PET-MAD-S 1.6 (machine-learned potential) predicts that cristobalite-type PNO [I212121] (-3% biaxial strain in the (010) plane) has an E_strain of 13.60 meV per atom and an average of the two in-plane principal stresses (tension taken as positive) of -6.212 GPa.
PET-MAD-S 1.6 (machine-learned potential) gives delafossite PdCoO2 [R-3m] (+2.4% biaxial strain in the (0001) plane, other dimensions held) an E_strain of 17.22 meV per atom and an average of the two in-plane principal stresses (tension taken as positive) of 10.63 GPa.
PET-OMAD-S (machine-learned potential) predicts that RuRhPtAl3 [Amm2] (-3% biaxial strain in the (001) plane) has an E_strain of 28.78 meV per atom and an average of the two in-plane principal stresses (tension taken as positive) of -12.30 GPa.
BEEF-vdW predicts that hexagonal LiO (+2% biaxial strain in the (11-20) plane, other dimensions held) has an E_strain of 2.921 meV per atom and an average of the two in-plane principal stresses (tension taken as positive) of 3.296 GPa.
PET-OMAD-S (machine-learned potential) predicts that rutile SnO2 [P42/mnm] (+3.6% uniaxial strain along [001], other dimensions held) has an E_strain of 17.64 meV per atom and a uniaxial stress (tension positive) of 12.45 GPa.
GGA-PBEsol gives BaCa3S4 [Cmmm] (+1.5% shear strain between [001] and [100]) an E_strain of 0.894 meV per atom and a shearing stress of 0.772 GPa.
r2SCAN+D4 predicts that K2NiF4-type Ca2SiO4 [I4/mmm] (+0.8% uniaxial strain along [110]) has an E_strain of 0.645 meV per atom and a uniaxial stress (tension positive) of 2.441 GPa.
GGA-PBEsol gives scheelite-type CaMoO4 (+1% biaxial strain in the (001) plane) an E_strain of 1.299 meV per atom and an average of the two in-plane principal stresses (tension taken as positive) of 1.592 GPa.
GGA-PBEsol gives BaSrAsI [R3m] (+1.6% biaxial strain in the (11-20) plane) an E_strain of 2.854 meV per atom and an average of the two in-plane principal stresses (tension taken as positive) of 0.810 GPa.
TPSS predicts that RbMgBi [P4/nmm] (-0.75% biaxial strain in the (110) plane) has an E_strain of 0.514 meV per atom and an average of the two in-plane principal stresses (tension taken as positive) of -0.296 GPa.
optB88-vdW gives thortveitite-type Sc2Ge2O7 (+1.5% biaxial strain in the (100) plane) an E_strain of 3.329 meV per atom and an average of the two in-plane principal stresses (tension taken as positive) of 2.796 GPa.
PET-OMat-S+D3(BJ) (machine-learned potential) predicts that HfSn4S6Se4 [P3m1] (-0.75% biaxial strain in the (0001) plane) has an E_strain of 1.215 meV per atom and an average of the two in-plane principal stresses (tension taken as positive) of -1.107 GPa.
DFT-LDA predicts that ordered MgAs0.5P3.5 [P1] (-2% biaxial strain in the (001) plane) has an E_strain of 5.713 meV per atom and an average of the two in-plane principal stresses (tension taken as positive) of -2.414 GPa.
PET-OMAD-S (machine-learned potential) gives Ba2OTe [P4/nmm] (+1.5% shear strain between [001] and [100]) an E_strain of 0.251 meV per atom and a shearing stress of 0.168 GPa.
GGA-PBEsol predicts that NbP2 [C2/m] (+0.5% biaxial strain in the (001) plane) has an E_strain of 0.775 meV per atom and an average of the two in-plane principal stresses (tension taken as positive) of 1.585 GPa.
r²SCAN gives Cd2Zn4SeS5 [P1] (+3% uniaxial strain along [001]) an E_strain of 4.691 meV per atom and a uniaxial stress (tension positive) of 2.336 GPa.